Simulation summary

Formula  Case  Theory  Remark  Result
gaseous Ru(allyl)Br(CO)3  name: (allyl)bromotricarbonylruthenium  G0W0@ωB97X-D3(BJ)//ωB97X-D3(BJ)  not checked against measurements  binding energy of the occupied level numbered 7 from the HOMO, degenerate sets counted once 14.0 eV; binding energy of the occupied level numbered 8 from the HOMO, degenerate sets counted once 15.3 eV; binding energy of the occupied level numbered 9 from the HOMO, degenerate sets counted once 16.2 eV; binding energy of the occupied level numbered 10 from the HOMO, degenerate sets counted once 16.3 eV; binding energy of the occupied level numbered 11 from the HOMO, degenerate sets counted once 16.6 eV; binding energy of the occupied level numbered 12 from the HOMO, degenerate sets counted once 17.1 eV
gaseous ZrClBr  name: bromochlorozirconium  G0W0@ωB97X-D3(BJ)//ωB97X-D3(BJ)  not checked against measurements  binding energy of the occupied level numbered 7 from the HOMO, degenerate sets counted once 23.4 eV; binding energy of the occupied level numbered 8 from the HOMO, degenerate sets counted once 24.4 eV; binding energy of the occupied level numbered 9 from the HOMO, degenerate sets counted once 37.1 eV; binding energy of the occupied level numbered 10 from the HOMO, degenerate sets counted once 38.3 eV